free-standing rutile (P42/mnm) TiO₂(110) slab with 6 cation layers, 2×1 cell, bare, 1 Al_Ti + 1 H_i per 38 Å² cell, dopants in the middle layers by r²SCAN on r²SCAN+rVV10 geometries (remark: not checked against measurements) -> solution energy (taking up corundum and H2O and giving off rutile TiO2) 0.065 eV per Al, absolute value of the change in the vacuum potential jump on dopant incorporation 0.20 eV
a free-standing (101) film of 6 cation layers cut from tetragonal (P42/nmc) ZrO2, indexed on a 3.6 × 3.6 × 5.2 Å cell, with 2 H2O taken up on each face, doped with 1 Al for Zr and 1 interstitial H per 45 Å² cell, dopants in the second cation layer by r²SCAN on r²SCAN+rVV10 geometries (remark: not checked against measurements) -> solution energy (corundum and H₂O consumed, monoclinic ZrO₂ formed) 0.572 eV per Al